According to ωB97M-V//ωB97X-D3(BJ), the gas-phase dissociative electron attachment e⁻ + HfBr(NMe2)2 → HfBr(NMe2) + NMe2⁻ (remark: not checked against measurements; the spin-orbit correction may lower a closed shell slightly too much) has a thermochemical reaction threshold ΔE(0 K) of 3.36 eV.
At the DFT (r2SCAN) level, C at the hcp Ru Σ13 (31-40)[0001] symmetric tilt boundary (0.83 nm² per solute atom) (remark: only its sign was checked against measurements; the host has moments that may be an artifact) shows a Rice-Wang change in work of separation per solute atom, solute left in its as-cleaved position (negative if embrittling) of -0.01 eV and a change in ideal work of separation per area, solute remaining where cleavage leaves it of 0.00 J/m^2.
According to r²SCAN ΔSCF, Ge on Si's site next to Se on Si's site in diamond cubic Si in Fd-3m (charge +2, atom: Ge with 3 Si at 2.39 Å and 1 Se at 2.62 Å, part of the defect) (remark: such values missed their lab check; one k-point can split like atoms by about 0.3 eV) has an initial-state contribution to the Ge 2p core-level shift relative to substitutional Ge on the Si site in charge state 0 of 1.34 eV.
According to r²SCAN+rVV10, atomic H adsorbed on GaN(0001), with three F for every four top Ga atoms (θ = 0.95 nm⁻²) (remark: distant slab atoms move, so it may depend on the cell's size; the slab has an unscreened polarization field; a bond of the surface opens) has a closest bonding distance of adsorbate H to surface N of 1.03 angstrom.
At the scalar-relativistic PBE0 level, an isolated Co⁰–Ta⁰ atom pair (lowest electronic state found, relative to the separated-atom limit) (remark: not checked against measurements) shows a V(r = 0.7 Å) of 687.9 eV, a V(r = 0.8 Å) of 378.9 eV and a V(r = 0.9 Å) of 215.3 eV.
According to transition-state theory on r²SCAN+rVV10, the reaction O-H* + Hf(NMe2)4 → O-Hf(NMe2)3* + HNMe2 (Hf(NMe2)4 = tetrakis(dimethylamido)hafnium) at a full inhibitor layer of trimethoxy(propyl)silane (bound by Si(nPr)(OMe)3 + H* → SiC5H13O2* + CH4O; 2.5 per nm²), less one molecule per cell, on amorphous HfO2 surface with an OH density of 6.7 nm⁻² (at a gas pressure of 10 Pa, in a 1.19 nm² simulation cell) (remark: not checked against measurements; from a constrained structure, not a true saddle; one patch of a glass that a learned potential made; the top may be a constrained point on the way into the layer; with estimated vibrations) has a common logarithm of the net per-site reaction rate in s⁻¹ at 150 °C, competition from other reactions ignored of -7.5, a common logarithm of the net per-site reaction rate in s⁻¹ at 250 °C, competition from other reactions ignored of -7.5 and a common logarithm of the net per-site reaction rate in s⁻¹ at 350 °C, competition from other reactions ignored of -7.6.
At the rev-vdW-DF2 on r²SCAN+rVV10 geometries level, single Ru atom on suspended monolayer h-BN with a B monovacancy, 2% biaxial tension applied (remark: not checked against measurements; leaving the opening costs more) shows an out-of-plane migration barrier through the layer from the landing site of 1.57 eV.
According to ωB97M-V/SMD//B3LYP-D4, the aqueous cleavage of the Si-N bond of Si(NH2)3-NH2 (a cluster model of silicon nitride) by HF with acetic acid (3 further explicit waters, etchant at 1 mol/L, its parts already together, associative path) (remark: this method missed its lab check) has a G_rel (TS5, H transfer, 25 °C, zero at separated reactants) of -48.0 kJ/mol, a free-energy difference at 25 °C (fifth intermediate, an adduct, minus separated reactants) of -111.3 kJ/mol, a Gibbs free energy of TS6 (Si-N bond cleavage) relative to the separated reactants at 25 °C of -73.5 kJ/mol and a free energy of the product complex with respect to the isolated reactants at 25 °C of -124.2 kJ/mol.
At the r²SCAN+rVV10 level, an O atom (bonded to C and Hf; accepting an H bond from N; one of 3 alike) of intact adsorbed Hf(OMe)4 on amorphous Si3N4 bearing 4.3 NH2 groups and 4.3 NH groups per square nanometer (θ = 0.86 nm⁻²) (remark: one small patch, and a learned potential made the glass; the surface is metastable, as it has a lower form) shows an O-C bond distance of 1.39 angstrom, an O-Hf bond distance of 1.98 angstrom, a H···A distance as acceptor A in N–H···A of 2.14 angstrom and a perpendicular height above the outermost heavy atom of the adsorbate-free substrate of 0.9 angstrom.
At the r²SCAN+rVV10//rev-vdW-DF2 level, the reaction CHCHCHC* → CHCHCH* + C* on the Si-terminated tetragonal WSi2(112) surface (remark: not checked against measurements; the surface itself rearranges) shows a reaction energy with each species adsorbed separately of 0.92 eV.
At the rev-vdW-DF2 level, Re_W+V_Se defect complex in free-standing 2H-WSe2 single layer (remark: such values missed their lab check) shows a (0/+1) CTL above the VBM of 0.30 eV, a (0/+1) CTL below the CBM of 1.30 eV, an absolute (+1/0) transition level (vacuum level = 0) of -5.02 eV, a (-1/0) CTL above the VBM of 1.27 eV, a (-1/0) CTL below the CBM of 0.33 eV and an absolute (0/-1) transition level (vacuum level = 0) of -4.04 eV.
According to DFT (r2SCAN), a Zn–Si defect pair (Zn_Ga–Si_Ga) in InGaZnO4 (indium gallium zinc oxide) in P2/m (Ga and Zn ordered in rows, charge 0, C1 symmetry, local vibrational mode: the 4th highest of 4) has a kinetic energy distribution (KED) fraction for the Si atom in the defect of 0.28, a fraction of the mode's kinetic energy on one O atom 1.67 Å from the defect Si atom of 0.27, a fraction of the mode's kinetic energy on one O atom 1.68 Å from the defect Si atom of 0.21, a fraction of the mode's kinetic energy on one O atom 1.64 Å from the defect Si atom of 0.09 and a fraction of the mode's kinetic energy on one O atom 1.63 Å from the defect Si atom of 0.07.
According to DFT (LDA), ZrO2:Y (Pca2₁, 6.25% cation-site substitution, 1.56% of O sites vacant for charge balance) ((001) epitaxial film, -1% biaxial strain, alloy modeled by one Zr30Y2O63 SQS) (remark: not checked against measurements) has an a-axis lattice constant of 5.168 angstrom, a b-axis lattice parameter of 4.981 angstrom and a unit-cell dimension along the c axis of 5.097 angstrom.
At the r²SCAN-D4/SMD//B3LYP-D4 level, Ge-O bond breaking by H3PO4(aq) in GeO2 modeled as a GeF3-OGe(OH)3 cluster (with 3 extra explicit water molecules and 1 M etchant, via an associative route) (remark: this method missed its lab check; no saddle was found, so a constrained structure stands in for it; in ωB97M-V/SMD it lies below a neighboring minimum, so is no barrier from that side) shows a ΔG at 25 °C from the separated reactants to the first transition state (Ge–O bond formation with hydrogen transfer) of 7.3 kJ/mol.
According to RPBE on r²SCAN+rVV10 geometries, one Sc atom on defect-free freestanding single-layer 1H-MoSe2 (remark: the same calculation in r2SCAN+rVV10 missed its lab check; a lower state that displaces an atom of the sheet isn't counted) has a binding energy at the global-minimum site with respect to the free atom, positive if bound of 1.30 eV.
According to PBE0-D3(BJ)//ωB97X-D3(BJ), the gas-phase dissociative ionization e⁻ + AlH3(SMe2) → AlH2(SMe2) + H⁺ + 2 e⁻ (remark: not checked against measurements) has a thermochemical reaction threshold ΔE(0 K) of 17.08 eV.
At the hybrid DFT (HSE06) level, amorphous indium gallium zinc oxide (In:Ga:Zn = 1:4:1 in atomic ratio) with interstitial hydrogen (site average) (remark: a learned potential made the glass; probably too shallow; leaves out levels buried in the valence band, so may be too shallow) shows an occupied KS level of H measured from the conduction-band minimum, q = -1 of -2.45 eV.
According to r²SCAN+rVV10, one NH3 molecule in SiO2 (amorphous, ordinary density, from bond switching) (energetically preferred site in one glass model, centered 2.28 Å from the nearest atom of the unperturbed network, closest approach N–Si at 2.01 Å, guest at rest) (remark: the glass is a bond-switching model) has a highest harmonic eigenfrequency of the guest with the glass immobilised of 3530 cm-1, a 2nd highest harmonic normal-mode frequency of the gas species with the glass network fixed of 3500 cm-1, a rigid-host harmonic frequency ω of guest mode 3 (in descending order of frequency) of 3410 cm-1, a 4th highest harmonic normal-mode frequency of the gas species with the glass network fixed of 1630 cm-1, a 5th highest harmonic normal-mode frequency of the gas species with the glass network fixed of 1610 cm-1 and a 6th highest harmonic normal-mode frequency of the gas species with the glass network fixed of 1320 cm-1.
At the transition-state theory on rev-vdW-DF2//r²SCAN+rVV10 level, butylphosphonic acid adsorbed on clean (0001) surface of cobalt (A = 1.47 nm² per cell) (remark: this method missed its lab check on desorption) shows an Arrhenius desorption activation energy of the intact molecule at 250 °C of 1.21 eV, a 150 °C rate constant for desorption as the intact molecule, as log10(k/s⁻¹) of 4.8, a 250 °C rate constant for desorption as the intact molecule, as log10(k/s⁻¹) of 7.6, a 350 °C rate constant for desorption as the intact molecule, as log10(k/s⁻¹) of 9.4 and a 450 °C rate constant for desorption as the intact molecule, as log10(k/s⁻¹) of 10.7.
According to LDA on r²SCAN+rVV10 geometries, a slab model of the orthorhombic Pca21 HfO2 (001) surface (free-standing, 6 cation layers) (polar axis c, 1×2 cell, with 2 × (OH⁻ added on the positive face and H⁺ added on the negative face), doped with 1 Al for Hf and 1 F for O per 52 Å² cell, dopants in the outermost cation layer at the polarization's negative face) (remark: the same calculation in r2SCAN+rVV10 missed its lab check) has an Al segregation energy with respect to the middle of the slab (negative values favor segregation) of -1.619 eV per Al.
According to r²SCAN ΔSCF on r²SCAN+rVV10 geometries, a Ge atom (in Ge2H5; bonded to 2 H and Ge, and to 3 Cu of the surface) of reacted Ge2H6 (split into Ge2H5 (on Cu) and H (on Cu)) on pristine copper (111) substrate (θ = 1.14 nm⁻²) (remark: its lab check passed, but had no case like this; a 3p hole stands in for the 3d one; other products may be lower) has a Ge 3d5/2 BE (vs. EF, one-point calibration to experiment) of 29.33 eV.
At the DD-PBE0 on HSE06 geometries level, As on O's site in wurtzite ZnO in P63mc (charge 0, spin 1/2, about Cs symmetry, nucleus: Zn with 3 O at 1.96 to 1.98 Å and 1 As at 2.35 Å, 2.35 Å from the atom with the most spin) (remark: the isotropic part lacks core polarization) shows an isotropic hyperfine coupling constant of ⁶⁷Zn of 7.16 MHz and a ⁶⁷Zn anisotropic hyperfine constant b (A∥ = a + 2b) of 4.55 MHz.
According to RPBE//rev-vdW-DF2, SiHBr2(ads) → SiHBr(ads) + Br(ads) on hexagonal MoSi2(10-11) (Si termination) (remark: not checked against measurements; the surface itself rearranges) has a reaction energy with each species adsorbed separately of -0.70 eV.
At the r²SCAN+rVV10 level, a ferroelectric Pca2_1 Hf0.5Zr0.5O2(001) film sandwiched between Mo(110) electrodes under short-circuit conditions (8 cation planes thick, ordered alloy, bcc Mo strained to fit the film, abrupt single-domain model, polarization counted from cubic fluorite, with La in place of all the outermost cations and 1/2 O removed for each outermost cation at its top interface, polarized away from the top interface, planes counted from the interface that the polarization points away from) (remark: not checked against measurements) shows a Fermi-level density of states of cation layer 1 of 0.075 per eV per cation, a Fermi-level density of states of cation layer 2 of 0.0025 per eV per cation, a Fermi-level density of states of cation layer 3 of 0.00020 per eV per cation, a Fermi-level density of states of cation layer 4 of 2.1e-05 per eV per cation, a Fermi-level density of states of cation layer 5 of 4.4e-05 per eV per cation and a Fermi-level density of states of cation layer 6 of 0.00058 per eV per cation.
According to PBE0-D3(BJ)//ωB97X-D3(BJ), gaseous GeCl3I (name: trichloroiodogermane) has a vertical ionization energy of 10.17 eV.
At the r²SCAN (VASP) level, antimony replacing gallium at the intrinsic stacking fault on the (111) plane in GaAs (gallium monoarsenide) in F-43m (charge state 0) shows a Bader charge of Sb at the site nearest the fault plane of 0.6 e, a closest antimony–arsenic contact at the position nearest the plane of the fault of 2.751 angstrom, a distance of the Sb atom from its nominal position when occupying the site nearest the fault plane of 0.05 angstrom, an antimony Bader net charge away from the fault (bulk-like site) of 0.6 e, a minimum Sb–As distance far from the fault plane of 2.737 angstrom and an off-site shift Δr(Sb) at a site remote from the fault of 0.04 angstrom.
According to HSE06 on r²SCAN geometries, an H on metal at interstitial H (charge -1) in amorphous InGaZnO_x (In/Ga/Zn molar ratio 3/2/1) (remark: such values missed their lab check, which had only other elements; a learned potential made the glass; some sites aren't minima in HSE06; some sites include a lasting rearrangement of the glass; most sites probably have a lower form) has a ²H quadrupole coupling e²qQ/h (C_Q), average magnitude over 7 sites of 0.059 MHz, a smallest absolute ²H quadrupole coupling constant C_Q among 7 sites of 0.038 MHz, a highest absolute value of C_Q(²H) across 7 sites of 0.082 MHz and a variability (1 SD) in the magnitude of the ²H QCC (C_Q) across 7 sites of 0.015 MHz.
According to r²SCAN ΔSCF on r²SCAN+rVV10 geometries, a surface O atom (bonded to 4 Y; 1.8 Å below the surface's top heavy atom; one of 12 alike) of hydroxylated bixbyite Y2O3(111), with 3.1 bridging OH per nm² (remark: its lab check passed, but had no case like this) has an O 1s XPS binding energy on the vacuum scale with single-line experimental calibration of 532.79 eV, a ΔEB(O 1s) relative to the substrate line of -0.10 eV, an initial-state part of BE(O 1s) − BE(substrate O 1s) of -0.24 eV and a screening component of the substrate-referenced oxygen 1s binding-energy shift of 0.14 eV.
At the r²SCAN+rVV10 level, CH3F adsorbed on the clean NiSi(010) surface, indexed in the Pnma setting with b shortest (coverage 0.89 × 10¹⁴ cm⁻², molecular state) (remark: the thin slab distorts; the surface is metastable, as it has a lower form) shows a net QTAIM charge of the adsorbate of -0.03 e and a Δφ upon adsorption of -0.62 eV.
At the PBEsol (partly with r²SCAN force constants) + T-matrix level, a La atom occupying a Si lattice site (La_Si) in 3C-carborundum (charge state q = 0, spin S = 1/2) (remark: not checked against measurements; leaves out scattering by the defect's spin or reorientation; from a small supercell, whose images affect the defect strongly; sensitive to a small gap between the defect's levels) shows a phonon-scattering resonance frequency f_res of 1.7 THz.
According to DFT (PBEsol), Ni2ZnGe in Fm-3m (r2SCAN structure) has a vF (Fermi-surface average) of 6.64 ×10⁵ m/s.
According to r²SCAN on HSE06 geometries, a N–C defect pair (N_O–C_O) in alpha-aluminum(III) oxide in R-3c (charge +2, spin 1/2, about C1 symmetry, nucleus: O with 1 C at 1.49 Å and 3 Al at 1.87 to 2.09 Å, 1.49 Å from the atom with the most spin) has a ¹⁷O quadrupolar coupling constant CQ of -7.60 MHz and a spin-up minus spin-down electron count in the atom's Voronoi cell of 0.053 electrons.